DFT results

LDA predicts that a thin film exposing the (11-20) face of KTl (approximately 11 Å thick) has an E_vac − EF of 2.05 eV.
LDA predicts that a neutral Mg-on-Ni antisite in MgNi4As2 (space group P42/mnm) (28-atom cell) has a density of states N(E) averaged over approximately EF ± 0.4 eV of 0.593 states/eV per atom.
r2SCAN predicts that a (1 1 0)-oriented Ti5Mo3 surface (space group P4/mmm) (t_film = 6.7 Å) has a density of states N(E) averaged over approximately EF ± 0.2 eV of 1.520 states/eV per atom.
r2SCAN predicts that CdHgSeTe (space group R3m) has a cell volume per atom of 32.3 Å³/atom.
r2SCAN predicts that a v_Cs^{0} center (18-fold site) in cesium tribromocuprate(II) (space group C2221) (40-atom supercell) has a mean outward displacement of first-shell atoms from the defect site of 0.010 Å and a largest atomic shift in the host crystal of 0.081 Å.
HSE06 gives a (0 1 0)-oriented SrSnS2 surface (space group Cm) (t_film = 8.8 Å) a calculated minimum direct band gap of 1.412 eV.
HSE06 predicts that an Ag_i^{0} center in BaAgAuSnSe4 (space group C2) (32-atom supercell) has a calculated largest energy gap near the Fermi level of 0.336 eV and a calculated HOMO-LUMO gap of 0.000 eV.
r²SCAN+D3(BJ) gives a neutral O vacancy in TaOCl2Br (space group C2/m) (30-atom cell) a net magnetic moment of the simulation cell (spin only) of 2 μ_B and a maximum site-projected spin moment of 0.263 μ_B.
r2SCAN gives HfPt7 (space group Fmmm) a cell volume per atom of 15.7 Å³/atom.
HSE06 predicts that a (0 0 1)-oriented vanadium(II) oxide surface (space group P4/nmm) (t_film = 4.5 Å) has a calculated electronic band gap of 0.00 eV.
HSE06+D3 gives TaNbCl6Br2 (space group C2) a bulk modulus B0 of 13 GPa.
r2SCAN gives a Si_i^{0} center in thorium disilicide (space group P6/mmm) (24-atom supercell) a density of states N(E) averaged over approximately EF ± 0.4 eV of 0.556 states/eV per atom.
LDA predicts that a Sn_Al center (next to 3 Ag and 9 Al) in AgAl (space group R-3m) (substituted fraction x = 1/16) (remark: doubtful: it includes the strain energy of another functional's geometry) has a ΔE_sub of 0.82 eV.
SevenNet-l3i5 (machine-learned potential) predicts that RuRh2Ga3 (space group P-3m1) has a c44 of 27.96 GPa and a Hill-averaged Poisson ratio of 0.420.
v2-sregTM predicts that TiAgZnIn (space group P4mm) has a density of states N(E) averaged over approximately EF ± 0.2 eV of 0.555 states/eV per atom and a mean magnitude of the group velocity on the Fermi surface of 3.907 10⁵ m/s.
HSE03 gives a (1 0 0)-oriented Zr4TiIn3 surface (space group I4/mmm) (t_film = 10.8 Å) an E_vac − EF of 3.82 eV.
r²SCAN+D3(BJ) gives a neutral S-on-Hf antisite in a sheet of Hf2TiS6 (36-atom cell) a calculated largest energy gap near the Fermi level of 1.304 eV and a calculated HOMO-LUMO gap of 1.304 eV.
PBEsol gives a v_Sn^{0} center (site 2 of 2) in USn3 (space group P4/mmm) (uranium-rich, 32 atoms/cell) an E_form of 1.19 eV.
HSE06 predicts that a (1 1 0)-oriented ScPt5Zn4 surface (space group P4/mmm) (t_film = 6.1 Å) has a calculated electronic band gap of 0.00 eV.
GAM predicts that an I_Pt^{0} center in a sheet of AcPtI (24-atom supercell) (remark: doubtful) has a net magnetic moment of the simulation cell (spin only) of 1 μ_B.
r²SCAN+SOC gives an Au_Zn center in Mg4NiZn (space group Fmmm) (substituted fraction x = 1/4) a density of states N(E) averaged over approximately EF ± 0.4 eV of 0.388 states/eV per atom.
r²SCAN+D3(BJ) predicts that a v_O^{0} center (site 5 of 6) in a sheet of HBiSe2O6 (30-atom supercell) (remark: doubtful) has a valence band maximum below the vacuum level of 4.99 eV.
rVV10 predicts that a nanosheet of SnTeS4 (space group Pmn21) (2-layer slab) has a calculated minimum direct band gap of 1.089 eV.
PET-MAD-S 1.6 (machine-learned potential) predicts that Ta substituting for W (site 2 of 2) in Nb2W2S7Te (space group P3m1) (1 in 6) (remark: doubtful: it includes the strain energy of another functional's geometry) has a ΔE_sub of -1.16 eV.